Simulation summary

Calculations on Hf2CB (R-3m) with LDA yield a mean density of states in a window of roughly ±0.2 eV centred on E_F of 0.382 states/eV per atom and a mean Fermi speed of 5.962 10⁵ m/s.

With PBEsol, we obtain for CoNiAsI (P3m1) (on the lattice of CoNiPI) a mean density of states in a window of roughly ±0.2 eV centred on E_F of 0.923 states/eV per atom and a mean Fermi speed of 2.991 10⁵ m/s.

Calculations on Nb2C (R-3m) with PBEsol yield a mean density of states in a window of roughly ±0.2 eV centred on E_F of 0.716 states/eV per atom and a mean Fermi speed of 3.729 10⁵ m/s.

Calculations on La (Im-3m) with r2SCAN yield a mean density of states in a window of roughly ±0.2 eV centred on E_F of 2.740 states/eV per atom and a mean Fermi speed of 2.923 10⁵ m/s.

Calculations on TaTiN2 (P4/mmm) (+1.6% biaxial strain in the (001) plane) with r2SCAN yield a mean density of states in a window of roughly ±0.2 eV centred on E_F of 0.437 states/eV per atom, a mean Fermi speed of 8.475 10⁵ m/s and a ⟨σ_∥⟩ (tension positive) of 11.46 GPa.

Calculations on Mg2Co3Ni3C2 (P-4m2) (-3% biaxial strain in the (001) plane) with LDA yield a mean density of states in a window of roughly ±0.2 eV centred on E_F of 0.480 states/eV per atom, a strain energy E_s of 30.13 meV atom⁻¹ and a ⟨σ_∥⟩ (tension positive) of -16.71 GPa.

Calculations on Sn2P (I4_1/amd) (+1.5% biaxial strain in the (001) plane) with PBEsol yield a mean density of states in a window of roughly ±0.2 eV centred on E_F of 0.390 states/eV per atom, a strain energy E_s of 3.622 meV atom⁻¹ and a ⟨σ_∥⟩ (tension positive) of 1.808 GPa.

With WC, we obtain for Ti3Al5 (Pmmm) a mean density of states in a window of roughly ±0.2 eV centred on E_F of 0.590 states/eV per atom.

With r²SCAN+rVV10, we obtain for Nb5VN3 (Cm) (-0.75% biaxial strain in the (001) plane) a mean density of states in a window of roughly ±0.2 eV centred on E_F of 0.414 states/eV per atom.

Calculations on SnMoSe4 (P-6m2) (+2.25% biaxial strain in the (0001) plane) with r2SCAN yield a mean density of states in a window of roughly ±0.2 eV centred on E_F of 0.191 states/eV per atom.

Calculations on Nb6PbSn (Pm-3) with SCAN yield a mean density of states in a window of roughly ±0.2 eV centred on E_F of 1.295 states/eV per atom.

With r2SCAN, we obtain for NbWO5 (I4mm) (on the lattice of TiWO5) a mean density of states in a window of roughly ±0.2 eV centred on E_F of 0.252 states/eV per atom.